Calculated properties

HSE06 hybrid DFT run on rhombohedral ordered Mg₀.₈Cd₀.₂Te(112̄0) slab [R3m], d_slab = 6.8 Å finished: electron affinity = 3.15 eV
SevenNet-0 (machine-learned potential) run on orthorhombic PbSSnTe [Pmmm] finished: bulk modulus = 41 GPa
r2SCAN meta-GGA run on Sr3LaFe4O12 [Im-3m], neutral La-on-Sr antisite, 40-atom cell finished: mean outward shift of the defect site's first shell of neighbours = -0.042 Å, largest shift of a host atom = 0.048 Å
DFT (PBEsol) run on L12 TaIr3 [Pm-3m], (311) surface, 5.9 Å film finished: density of states within about 0.2 eV of the Fermi level = 1.114 states/eV per atom
HSE06 hybrid DFT run on tetragonal iron trialuminide (FeAl₃) [P4₂/mnm] finished: calculated band gap = 0.72 eV
DFT (PBEsol) run on hexagonal diplatinum silicide, Ge substitutional on Si (site 1 of 2), 11.1% Ge substitution finished: lattice constant a = 6.525 Å, lattice constant c = 3.536 Å, mean distance from the doped site to its 9 nearest neighbours = 2.557 Å, change in volume per atom = 0.835 %
DFT (PBEsol) run on tetragonal Au₂GaSb [I4̄2d] finished: formation energy = -0.03 eV per atom
PBEsol+D3(BJ) run on rhombohedral ordered In₀.₄Al₀.₆P(112̄0) slab [R3m], d_slab = 8.0 Å finished: electron affinity = 4.29 eV
HSE06 hybrid DFT run on wurtzite-stannite Cu₂HgS₄Si, Pt substitutional on Hg, on 1 of 4 sublattice sites finished: substitution energy = 1.36 eV
r2SCAN meta-GGA run on Cs2TaI6 [Fm-3m], (111) surface, 19.7 Å film finished: work function = 3.82 eV
DFT (PBEsol) run on rhombohedral O₅Sc₂Zn₂ [R3m], neutral Zn on the Sc site (5-fold site), 36-atom supercell, referenced to the pure elements finished: formation energy = 6.01 eV
DFT (PBEsol) run on B2 VRu [Pm-3m] finished: density of states within about 0.4 eV of the Fermi level = 1.643 states/eV per atom
r2SCAN meta-GGA run on monoclinic CGe₅Sn₂ [Pm], neutral Sn-site vacancy (next to 2 C), supercell of 32 atoms finished: density of states within about 0.4 eV of the Fermi level = 0.222 states/eV per atom
HSE12s run on Pb4CdS5 [Immm], (010) surface, 11.7 Å film finished: electron affinity = 2.99 eV
HLE17 run on Al₂IrSc, (001) slab, slab thickness of about 14 Å, surface indexed in the ordered cell finished: calculated band gap = 0.00 eV
HSE06 hybrid DFT run on ordered HfS₁.₆Se₀.₄, neutral Se on the S site (site 2 of 4) in a sheet, supercell of 30 atoms finished: calculated widest gap near the Fermi level = 1.799 eV, calculated gap between filled and empty levels = 1.799 eV